Crystal  Space group  Case  Method  Surface energy per unit area [J m⁻²]
(100) Pt2GeSn surface  Pmmn  6.0 Å film  DFT-PBEsol  1.18
(110) TaFeRhZn surface  F-43m  8.5 Å film  MACE-MPA-0 (machine-learned potential)  2.14
(11-20) TiNiAl2 surface  P3m1  7.0 Å film  PET-OMat-S (machine-learned potential)  1.22
(110) Ir3CuAl4 surface  P4/mmm  4.2 Å film  DFT-PBEsol  2.11